When substitutional aluminum on the magnesium site (12-fold site) in In₂Mg₆Zn (No. 189) (1 of 18 replaced) is calculated with r2SCAN+SOC (remark: doubtful: it includes the strain energy of another functional's geometry), the energy of substitution is 0.25 eV.
We ran PET-OMAD-S (machine-learned potential) on SrMg2As2 (P-3m1) and found that its heat of formation is -0.96 eV per atom.
When neutral interstitial krypton in GeSn₂Te₄ (No. 2) (simulation box of 35 atoms) is calculated with DFT-HSE06, the N(E) within ~0.4 eV of EF is 0.350 states/eV per atom.
When LuMoO₆Ra₂ (No. 225) is calculated with r2SCAN+D3(BJ), the heat of formation is -3.05 eV per atom.
We ran SG4 on Sc₃Se₂Te₂ (No. 2) and found that its N(E) within ~0.4 eV of EF is 0.364 states/eV per atom.
When ScGa2AlN4 (Ama2) is calculated with DFT-PBEsol, the strong-absorption onset (α = 10 μm⁻¹) is 3.817 eV, the reflectivity at 589 nm is 20.21 %, the n(589 nm) is 2.634, the k at 589 nm is 0.000, the n(193 nm) is 2.142 and the k at 193 nm is 2.177.
When a neutral bismuth-on-tin antisite defect in BiFe₂O₆Sn (No. 146) (simulation box of 40 atoms) is calculated with DFT-r2SCAN (remark: not the ground state), the spin polarization near EF is -99.98 %, the total spin moment ms of the cell is 37 μB and the maximum local spin moment is 3.932 μB.
We ran DFT-r2SCAN on GeLa₂Pd₂Si₃ (No. 38) and found that its ρ is 6.716 g/cm³, its mean nearest-neighbor separation is 2.654 angstrom, its lattice parameter along the a axis is 4.276 angstrom, its lattice constant b is 4.346 angstrom, its unit-cell parameter c is 17.23 angstrom and its average nearest-neighbor distance around Ge (CN = 3) is 2.512 angstrom.
We ran MACE-MPA-0 (machine-learned potential) on AgAuHg₂S₂ (No. 2) and found that its bulk modulus K is 20 GPa.
When the Al₂Mn(010) surface (No. 70) (film thickness 7.9 Å) is calculated with DFT (LDA), the N(E) within ~0.2 eV of EF is 0.675 states/eV per atom, the spin polarization near EF is -58.28 % and the maximum local spin moment is 2.407 μB.
We ran DFT-r2SCAN on the neutral magnesium self-interstitial in Ag₄Ca₃Mg₇ (No. 12) (42-atom cell, μi = μi(pure element)) and found that its ΔEf is 0.71 eV.
When Ir2RhS8 (P-1) is calculated with PET-MAD-S 1.6 (machine-learned potential), the bulk modulus K is 107 GPa.
We ran optPBE-vdW on substitutional aluminum on the germanium site (next to 1 Ga and 2 Ge) in Ca₃Ga₂Ge₄ (No. 12) (1 of 12 replaced) and found that its N(E) within ~0.4 eV of EF is 0.242 states/eV per atom.
When the (110) surface of Pb2CdSeTe2 (C2/m) (12.5 Å film) is calculated with WC, the electron affinity (EA) is 3.74 eV.
We ran rVV10 on an ultrathin sheet of ClI₂Sc (No. 12) (layer number N = 1) and found that its heat of formation is -1.80 eV per atom.
We ran DFT-PBEsol on fergusonite gadolinium niobate and found that its maximum local spin moment is 6.874 μB.
When substitutional arsenic on the tellurium site in CdHgMg₂Te₄ (No. 82) (1 of 16 replaced) is calculated with PET-OMat-S (machine-learned potential), the energy of substitution is 1.15 eV.
When the Co₅Rh₄(110) surface (No. 139) (film thickness 10.8 Å) is calculated with DFT-r2SCAN (remark: doubtful: it includes the strain energy of another functional's geometry), the E_surf is 2.05 J/m^2.
We ran DFT-PBEsol on substitutional cobalt on the titanium site in titanium dioxide-II (25% Co doping) and found that its total spin moment ms of the cell is 1 μB and its maximum local spin moment is 0.612 μB.
When CaNi2AlGa (F222) is calculated with r2SCAN-L, the N(E) within ~0.4 eV of EF is 0.579 states/eV per atom.
When As₂Mg₂Pt₅ (No. 123) is calculated with LAK (remark: doubtful: it relaxed to a cell whose proportions differ from the given one's by over 8%), the atomic volume is 17.5 Å³ per atom.
We ran DFT-PBEsol on the MoSi₂Ta₃(110) surface (No. 42) (film thickness 8.7 Å) and found that its work function Φ is 4.13 eV.
When a neutral copper-on-platinum antisite defect in Cu₅NiPt₂ (No. 55) (32-atom cell, μi = μi(pure element)) is calculated with DFT-HSE06 (remark: doubtful: it includes the strain energy of another functional's geometry), the ΔEf is 0.60 eV.
When substitutional tellurium on the sulfur site (next to 2 Mo and 1 V) in Mo₂S₈VZr (No. 25) (1 of 16 replaced) is calculated with r2SCAN+D3(BJ), the energy of substitution is 0.94 eV.